Q: What does r2SCAN+rVV10 give for the point defect Cl(O) (site 2 of 2) in sodium ferrite in Pc, no. 7 (1 of 16 replaced) (remark: doubtful: it includes the strain energy of another functional's geometry)?
A: The energy of substitution is 1.91 eV.

Q: What does rev-vdW-DF2 give for the neutral point defect V(Pd) (site 3 of 3) in La₂Pd₄GeAs₃ in P4̄m2, no. 115 (30-atom cell, μ_i = μ_i(pure element)) (remark: doubtful: it includes the strain energy of another functional's geometry)?
A: The E_f is 1.11 eV.

Task: estimate the r2SCAN meta-GGA result for B₅P₂AsSb₂ in P1, no. 1.
Answer: aggregate shear-wave velocity V_S 5.036 km s⁻¹ and Debye temperature Θ_D from the average sound velocity 676.8 K

Q: What does r2SCAN meta-GGA give for the point defect Ge(P) (site 1 of 2) in MgSb₂P₂O₁₀ in P1, no. 1 (1 of 6 replaced)?
A: The energy of substitution is 3.44 eV.

Task: estimate the r2SCAN meta-GGA result for the point defect Re(Co) in Heusler MnCo₂Si (1 of 16 replaced) (remark: doubtful).
Answer: energy of substitution 1.08 eV

Task: estimate the BEEF-vdW result for the point defect Ga(Ge) in dinickel germanide in P6₃/mmc, no. 194 (1 of 12 replaced).
Answer: energy of substitution -0.32 eV

Q: What does GGA-PBEsol give for NaLiO2 in P63/mmc?
A: The formation energy from the elements is -1.30 eV atom⁻¹.

Task: estimate the r2SCAN meta-GGA result for MgSe in I-43m.
Answer: shear modulus (VRH average) 7.87 GPa, modulus of elasticity (Hill average) 22.04 GPa, elastic constant C11 39.25 GPa, elastic constant C12 35.29 GPa, elastic constant C44 17.85 GPa and Poisson's ratio (Hill) 0.400